Computed values

According to RPA@r²SCAN, CoN (space group P63mc) has a relative energy vs. the sphalerite-type polymorph of 18.82 meV/atom.
According to HISS, wurtzite MgS (space group P63mc) (remark: doubtful: it includes the strain energy of another functional's geometry) has a relative energy vs. the sphalerite-type polymorph of -9.67 meV/atom.
At the RPA@r²SCAN level, ZnPo (space group Fm-3m, No. 225) shows a relative energy vs. the sphalerite-type polymorph of 231.4 meV/atom.